ωB97M(2)//PBE0-D3(BJ) run on gas-phase reaction WOCl4(OH2) → WOCl4 + H2O (remark: this method missed its lab check) finished: bond dissociation enthalpy at 298 K = 61.7 kJ/mol
r²SCAN+rVV10 run on SiHMe3 adsorbed on amorphous Al2O3 with 7.2 OH per nm², coverage 0.90 × 10¹⁴ cm⁻², molecular state (remark: one small patch, and a learned potential made the glass; the surface is metastable, as it has a lower form) finished: net Bader charge on the adsorbate = 0.01 e, vacuum level shift on adsorption = -0.15 eV
PBE0-D3(BJ) run on gaseous Y(iPrCp)3 finished: dipole moment = 0.30 D, HOMO energy = -5.43 eV, calculated HOMO-LUMO gap = 4.37 eV, zero-point energy = 1325.6 kJ/mol, standard entropy at 298 K = 722 J/(mol K), harmonic wavenumber of the strongest infrared band = 787 cm-1
r²SCAN ΔSCF on r²SCAN+rVV10 geometries run on gaseous dichlorodioxotungsten (WO2Cl2), Cl atom (bonded to W; one of 2 alike), isolated gas-phase molecule (remark: its lab check passed, but lacked some of these elements) finished: core-level Cl 2p3/2 binding energy (from the vacuum level, calibrated to one measured line) = 206.87 eV, core-level Cl 2p3/2 binding-energy shift (relative to Cl bonded to H in gaseous HCl) = -0.52 eV, initial-state part of the Cl 2p3/2 shift (relative to Cl bonded to H in gaseous HCl) = 0.87 eV, final-state (screening) part of the Cl 2p3/2 shift (relative to Cl bonded to H in gaseous HCl) = -1.39 eV
ωB97M-V//ωB97X-D3(BJ) run on Sn(SiH3)2 + SiH3 dissociation channel of the isolated Sn(SiH3)3 molecule (remark: not checked against measurements) finished: bond dissociation energy at 0 K = 1.99 eV
one-shot HSE06 on r²SCAN+rVV10 orbitals and geometries run on isolated GaN(11-20) slab of 10 cation planes built from the P6_3mc wurtzite phase, HCl uptake: 1 per 29 Å² per face (remark: not checked against measurements; sensitive to the arrangement of H) finished: change in ionisation energy from the bare film (from the bulk band edge, mean of both faces) = 1.12 eV
harmonic transition-state theory on rev-vdW-DF2 run on the reaction cyclo[C(CHCH)CCHCHCH]* + O* → cyclo[C(CCH)CCHCHCH]* + OH* on Ir(211) (remark: this method missed its lab check on barriers) finished: log10 of the forward rate constant in s⁻¹ (200 °C, per site at unit coverages) = -7.6, log10 of the forward rate constant in s⁻¹ (300 °C, per site at unit coverages) = -3.9, log10 of the forward rate constant in s⁻¹ (400 °C, per site at unit coverages) = -1.2, log10 of the backward rate constant in s⁻¹ (300 °C, per site at unit coverages) = -4.6
scalar-relativistic r²SCAN run on isolated neutral He–Tc diatomic system, energetically lowest electronic state obtained finished: energy of the next electron configuration found above the lowest (0.3 Å apart) = 0.86 eV, energy of the next electron configuration found above the lowest (0.7 Å apart) = 0.97 eV, energy of the next electron configuration found above the lowest (1.1 Å apart) = 0.81 eV, energy of the next electron configuration found above the lowest (1.2 Å apart) = 0.65 eV, energy of the next electron configuration found above the lowest (1.3 Å apart) = 0.51 eV, energy of the next electron configuration found above the lowest (1.4 Å apart) = 0.40 eV